DFT results

With DFT (PBEsol), we obtain for the (10-10) surface plane of hexagonal CsCdBr3 (thickness t = 19.8 Å) an electron affinity of 2.82 eV. With DFT (PBE), we obtain for the (010) surface plane of orthorhombic BaF2 (space group Pnma, no. 62) (thickness t = 4.1 Å) a surface energy of 0.33 J/m². When BaF2 (Fm-3m) is measured, the surface energy is 0.28 J/m² (single crystal, solid-vapour). Calculations on IrPt (space group P4/mmm, no. 123) with PW91 yield a resistivity times mean free path, ρλ (along c) of 3.658 10⁻¹⁶ Ω m². With DFT (PBE), we obtain for K6Si2O7 (space group P21/c, no. 14) a lattice constant a of 6.532 Å, a lattice constant b of 8.980 Å and a lattice constant c of 11.05 Å.